HSE run on c-BN, manganese atom occupying a boron lattice site (Mn_B), charge -1, spin 5/2, about Td symmetry, nucleus: N with 3 B at 1.50 Å and 1 Mn at 1.86 Å, 1.86 Å from the atom with the most spin, mean of 4 alike finished: smallest-magnitude principal value of the ¹⁴N hyperfine tensor = 0.87 MHz, ¹⁴N HFC principal value A_ii (second largest in magnitude) = -1.38 MHz, largest-magnitude principal component of the nitrogen-14 hyperfine interaction = -1.38 MHz, core contribution to A_iso(¹⁴N) = -0.63 MHz
r²SCAN on HSE06 geometries run on 4H-SiC, scandium-phosphorus pair (Sc_Si–P_C), 4H polytype, charge +1, spin 1/2, on the quasi-cubic site of C and the quasi-cubic site of Si, about Cs symmetry, nucleus: C with 3 Si at 1.83 to 1.85 Å and 1 Sc at 2.07 Å, 3.68 Å from the atom with the most spin, mean of 2 alike (remark: rough, as it's sensitive to the k-mesh; in a test radical the isotropic part was over 25% off the all-electron value) finished: ¹³C Fermi contact term a = 2.87 MHz, anisotropic ¹³C HFC A_aniso (A∥ = A_iso + 2A_aniso) = 2.75 MHz
r²SCAN run on a-InZnO (In:Zn = 2:1), In atom (bonded to 6 O; 3.89 Å from the defect) at an O vacancy holding two H (charge 0; as two H on metals; the missing O was bonded to 2 In and 2 Zn; nearest metals Zn at 2.1 Å, In at 2.3 Å, In at 2.5 Å, In at 3.0 Å and Zn at 3.3 Å) (remark: such values missed their lab check, which had only other elements; a learned potential made the glass; includes a lasting rearrangement of the glass) finished: QCC C_Q for In-115 = -76 MHz, asymmetry parameter of the nuclear quadrupole interaction = 0.76
r²SCAN run on amorphous InGaZnO4 of low density (5.53 g/cm³), In atom (bonded to 5 O; 3.46 Å from the defect) at interstitial H (charge +1; as a hydroxyl; nearest metals In at 2.5 Å, In at 2.6 Å, Ga at 2.9 Å, In at 3.2 Å and In at 3.5 Å) (remark: not checked against measurements; a learned potential made the glass; without the cell's charged background, about 0.2 eV higher per unit of positive charge; with the core hole its sign may differ) finished: initial-state In 1s core-level binding energy shift relative to the In average in the defect-free film = 0.01 eV, In 1s binding energy shift in the initial-state approximation, relative to the same atom without the defect = 0.03 eV
DD-PBE0 on HSE06 geometries run on bixbyite Y2O3, nitrogen-calcium pair (N_O–Ca_Y), -1 charge state, spin-1/2, at the Y site with 6 O neighbors at an average distance of 2.28 Å, near-C1 symmetry finished: total spin population on the Ca atoms = 0.03 electrons, total spin population on the N atoms = 0.88 electrons, total spin population on the O atoms = 0.09 electrons, total spin population on the Y atoms = -0.01 electrons
r²SCAN run on β-Si3N4, titanium-magnesium pair (Ti_Si–Mg_Si), charge -1, C1 symmetry, atom: the defect's Mg, with 4 N as neighbours finished: single-atom spring constant k_max along the stiffest direction with all other atoms clamped = 22.1 eV/Å², intermediate principal value of the onsite force-constant tensor Φ_ii (all other atoms clamped) = 18.2 eV/Å², smallest eigenvalue of the on-site force-constant matrix with all other atoms held fixed = 12.6 eV/Å²
optB88-vdW//rev-vdW-DF2 run on the reaction N2H4* → 2 NH2* on Mo(321) precovered with 7.2 Cl per nm², 1.11 nm² cell (remark: the same calculation in rev-vdW-DF2 missed its lab check on clean surfaces' barriers; any barrier to entering the layer is left out) finished: energy of the activated complex relative to the reactant in the gas phase = -1.26 eV
r²SCAN run on zircon-type ZrSiO4, vacancy-lanthanum pair (V_O–La_Zr), in the q = -1 charge state (remark: the vacancy's electrons may be shared out unevenly) finished: net atomic charge from Bader analysis for one O atom 2.3 Å from the center of the defect = -1.51 e, net atomic charge from Bader analysis for one Si atom 2.4 Å from the center of the defect = 1.88 e, 2-atom average of the O net atomic charge (Bader) at 2.5 Å from the defect center = -1.50 e, 2-atom average of the O net atomic charge (Bader) at 2.6 Å from the defect center = -1.49 e, net atomic charge from Bader analysis for one Zr atom 2.9 Å from the center of the defect = 2.63 e, net atomic charge from Bader analysis for one Si atom 3.0 Å from the center of the defect = 3.19 e
optB86b-vdW on r²SCAN geometries run on cubic Nb (space group #229), palladium interstitial migration (remark: not checked against measurements) finished: dissolution energy of Pd at the rate-limiting saddle point (reference: bulk palladium) = 2.86 eV
r²SCAN run on S diffusion along the coincidence interface of Cu(111) with Al-terminated wurtzite AlN(0001), matched at 13:9 surface cells, rotated by 13.9°, AlN strained by -2.2% and -2.2% (remark: this method missed its lab check; an idealized interface) finished: S_Cu–V_Cu pair migration barrier along [-101] = 1.24 eV, S_Cu–V_Cu pair migration barrier along [1-21] = 1.24 eV, energy barrier for S interstitial or interstitialcy migration along [-101] = 0.53 eV, energy barrier for S interstitial or interstitialcy migration along [1-21] = 0.53 eV
PBEsol ΔSCF on r²SCAN+rVV10 geometries run on bare non-crystalline Al2O3, Cl atom (bonded to Ti; Cl-Ti 2.23 Å) of intact adsorbed TiCl4, surface coverage 0.90 nm⁻² (remark: not checked against measurements; one small patch, and a learned potential made the glass; at best metastable, as a reacted form is lower) finished: Cl 2p3/2 binding energy shift relative to Cl bonded to Ti in gas-phase TiCl4 = -1.87 eV
r²SCAN ΔSCF on HSE06 geometries run on a-Al2O3-coated a-InGa3Zn2O8, O atom (bonded to 1 H at 1.00 Å and 2 Al at 1.78 to 1.86 Å; bonded to the added H; 1.9 Å into the amorphous Al2O3 from the interface) at an O vacancy with added 2 H (charge +4; 0.4 Å into the amorphous Al2O3 from the interface) in a stack (remark: atoms' shifts narrowly missed their lab check; one small model of the interface; includes a wider rearrangement of the stack; an unsure alignment; the passivant doesn't stay bonded at the defect) finished: E_B − ⟨E_B⟩ for O 1s (average taken inside the amorphous Al2O3 without the defect) = 2.33 eV
r²SCAN molecular dynamics run on amorphous SiO2 with 4.1 Si-CH3 per nm², one impact of a neutral 15 eV Ar atom, incident along the normal, aimed at a point 0.1 Å from the middle of the widest gap between the top atoms, on a line that passes 1.83 Å from O 1.7 Å below the top and 1.53 Å from O 2.5 Å below the top, slab at 0 K (remark: the total energy wasn't well conserved; one trajectory, not a mean; a learned potential made the glass) finished: residual kinetic energy of the retained atoms when the run ends at 454 fs = 3.41 eV, ΔPE at the last time step (454 fs) = 2.70 eV, time-integrated power lost through damping to the surrounding solid at the end of the 454 fs trajectory = 8.26 eV
HSE run on rhombohedral BaTiO3, rhodium atom occupying a titanium lattice site (Rh_Ti) finished: spectral width of the emission at T = 300 K (e⁻ capture, initial q = 0) = 0.66 eV
GGA-PBEsol run on non-crystalline HfO2 with fluorine at an areal density of 6.7 atoms/nm², band of the antisymmetric Hf-F stretch of F bonded to two Hf (one mode per cell), slab model with a cell area of 1.2 nm² (remark: not checked against measurements; one small patch, and a learned potential made the glass) finished: infrared band strength per cell for out-of-plane polarisation = 2.5 km/mol
HSE run on N_O defect near the interface of SiO2 with the polar faces of Al0.25Ga0.75N, 5.5 Å into the amorphous SiO2 from interface 2, the N face, (000-1), of Al0.25Ga0.75N against SiO2, at a site bonded to 2 Si, Fermi level at the VBM of Al0.25Ga0.75N, against N2 molecules and O2 molecules (remark: one site in one model; its depth differs with its charge; not checked against measurements) finished: ΔE_f, charge state -1 = 8.17 eV
RPBE on rescaled r²SCAN geometries run on tetragonal Al3Ti (space group #139), freestanding nanowire (growth direction [100], diameter 1.02 nm), D0_22, 20-atom repeat unit (Al15Ti5) (remark: this method missed its lab check on elements' work functions) finished: electron work function = 3.91 eV
r²SCAN+rVV10//rev-vdW-DF2 run on reaction SiH3N(CH3)2* → N(CH3)2* + SiH3* on Ru/Si-terminated CsCl-type RuSi(110) precovered with 16.5 Ru per nm², periodic surface cell of 0.97 square nanometres (remark: the same calculation in rev-vdW-DF2 missed its lab check on clean surfaces' barriers; the program warned about an electronic state; the path may rise further; only an estimate, as no saddle converged; a reactant or product has no intact minimum; further bonds break past the saddle) finished: energy of the activated complex relative to the reactant in the gas phase = -1.12 eV
PW6B95-D3(BJ)//ωB97X-D3(BJ) run on gas-phase protolysis RuCp2 + HBr → RuCpBr + CpH (remark: the same calculation in ωB97M-V missed its lab check on activation energies; the saddle lies below the separated products) finished: activation enthalpy at 298 K relative to the separated reactants on the singlet surface = 125.7 kJ/mol
transition-state theory on RPBE with r²SCAN+rVV10's prefactor run on single Ru atom adsorbed on Au(111) at a biaxial strain of −3% (remark: not checked against measurements; only a scale, as the barrier is under 3 kT) finished: Γ_hop per path in the easiest direction at 250 °C = 1.8e+11 s⁻¹, Γ_hop per path in the easiest direction at 400 °C = 3.3e+11 s⁻¹
DD-RSH-CAM run on antimonselite (Sb2Se3), chlorine interstitial (Cl_i) (remark: the guest may have taken a host atom's site) finished: nearest-neighbour distance d_NN of Cl (neighbour: Sb), charge +3 = 2.54 Å, nearest-neighbour distance d_NN of Cl (neighbour: Sb), charge +1 = 2.56 Å
LC-ωPBE-D3(BJ)/SMD//B3LYP-D4 run on aqueous-phase hydrolysis of the Ge-O linkage by water in the Ge(OH)3-OGe(OH)3 cluster representing GeO2, cluster-continuum, 1 added explicit waters, pure H2O, addition–elimination via an adduct (remark: this method missed its lab check; in ωB97M-V/SMD it lies below a neighboring minimum, so is no barrier from that side) finished: free energy of the Ge–O bond-forming transition state TS1 relative to the isolated reactants at 25 °C = 35.5 kJ/mol
CCSD(T) with measured sublimation enthalpies run on reaction WOCl4(g) + 1/2 CH3CH(CH3)OH(g) → W(s) + 3/2 CO(g) + 4 HCl(g) finished: enthalpy change of the reaction at 298 K = 2.78 eV
ωB97M-V/SMD//B3LYP-D4 run on Si-N bond breaking by aqueous NH4⁺/HF2⁻ etchant in the Si nitride model cluster Si(OH)F2-NHSiH3, associative route in 1 M pre-associated etchant with 3 extra explicit solvent waters (remark: this method missed its lab check) finished: electronic energy of the reactant complex relative to the isolated reactants = -43.3 kJ/mol, ΔE‡_el (separated reactants → TS1, Si-F bond formation) = -41.3 kJ/mol, relative electronic energy of the first intermediate (adduct, separated reactants = 0) = -72.8 kJ/mol, electronic energy of the transition state involving 2 hydrogen transfers (TS2) referenced to the infinitely separated reactants = -46.7 kJ/mol, electronic energy of the second intermediate (adduct) relative to the isolated reactants = -87.1 kJ/mol, electronic energy of TS3 (Si–O bond formation) relative to separated reactants = -68.6 kJ/mol